Compound & Space group & Theory & E$_{g}$ (r2SCAN, no SOC) [eV] \\
\hline
C8H12N2O3 & P-1 & DFT-r2SCAN & 3.27 \\
Sn$_{2}$Ti$_{2}$ZnO$_{7}$ & C2/c & DFT-r2SCAN & 3.17 \\
C$_{18}$H$_{14}$N$_{2}$O & C2/c & DFT-r2SCAN & 2.02 \\
GaC$_{3}$NH$_{12}$ & R3m & DFT-r2SCAN & 6.05 \\